When an extra Ru atom in amorphous TeO2 (charge 0, mean over cells' lowest sites) is calculated with r²SCAN (remark: a learned potential made the glass), the Bader charge of Ru is 1.02 e and the net spin moment is 0.0 μB.

When a Ru atom (bonded to 7 C, and to 3 Ge of the surface) of intact adsorbed Ru(EtCp)2 on clean Ge(100)-p(2×2) with buckled dimers (areal coverage of 0.78 per square nanometer) is calculated with r²SCAN on r²SCAN+rVV10 geometries (remark: partly dissociated, with a bond stretched by over 18%), the Bader charge of Ru (ground state) is 0.33 e, the Bader charge of Ru (with the core hole, counting its charge) is 0.04 e and the adsorbate's gain of Bader electrons with the core hole (which overstates the charge transfer) is 0.71.

We ran r²SCAN on r²SCAN+rVV10 geometries on a surface Ru atom (bonded to O and 9 Ru, and to Mo of the adsorbate; 1.3 Å below the adsorbate-free surface's top heavy atom) beside intact adsorbed Mo(NtBu)2(NMe2)2 on Ru(0001), with a quarter layer of O in hcp hollows (2×2) (coverage 0.57 per nm²) and found that its Bader charge of Ru (ground state) is 0.05 e and its Bader charge of Ru (with the core hole, counting its charge) is -0.26 e.

When a Ru substitutional on Nb in NbAl3 (I4/mmm, No. 139) is calculated with r²SCAN, the Bader charge of Ru is -2.50 e, the magnetic moment of Ru is 0 μB, the relaxation volume is -5.6 Å³ and the shortest Ru-Al distance is 2.64 Å.

We ran r²SCAN on r²SCAN+rVV10 geometries on a Ru atom (in O3Ru; bonded to 3 O, and to In of the surface) of reacted RuO4 (split into O3Ru (on In and P) and O (on In and P)) on bare, unpassivated (110) InP (areal coverage of 0.68 per square nanometer) (remark: other products may be lower; less sure, as electrons probably drifted into a level that the hole pulls down) and found that its Bader charge of Ru (with the core hole, counting its charge) is 0.75 e and its adsorbate's gain of Bader electrons with the core hole (which overstates the charge transfer) is 0.80.

We ran r²SCAN on Ru migration by the interstitial mechanism in Ni2Si (Pnma) (axes b < a < c) and found that its Bader charge of Ru (in the lowest state) is -0.47 e, its magnetic moment of Ru (in the lowest state) is 0 μB, its relaxation volume (in the lowest state) is 21.4 Å³, its shortest Ru-Si distance (in the lowest state) is 2.37 Å and its shortest Ru-Ni distance (in the lowest state) is 2.64 Å.

We ran r²SCAN on r²SCAN+rVV10 geometries on a Ru atom (in C7H9Ru; bonded to 5 C, and to 4 Ir of the surface) of the adsorbed product of the step Ru(EtCp)2 → Ru(EtCp)* + EtCp* on uncovered (111) face of iridium (areal coverage of 0.98 per square nanometer) (remark: the product may have lower forms) and found that its Bader charge of Ru (ground state) is 0.43 e, its Bader charge of Ru (with the core hole, counting its charge) is 0.10 e and its adsorbate's gain of Bader electrons with the core hole (which overstates the charge transfer) is 1.17.

We ran r²SCAN on r²SCAN+rVV10 geometries on a surface Ru atom (bonded to 6 Al and 4 Ru, and to N of the adsorbate; 0.1 Å above the adsorbate-free surface's top heavy atom) beside intact adsorbed EtNH2 on bare, unpassivated (110) RuAl (areal coverage of 1.00 per square nanometer) and found that its Bader charge of Ru (ground state) is -1.50 e and its Bader charge of Ru (with the core hole, counting its charge) is -1.37 e.

We ran r²SCAN on a Ru substitutional on Si in IrSi (Pnma, No. 62) and found that its Bader charge of Ru is 0.17 e, its magnetic moment of Ru is 0 μB, its relaxation volume is 3.5 Å³, its shortest Ru-Ir distance is 2.51 Å and its shortest Ru-Si distance is 2.59 Å.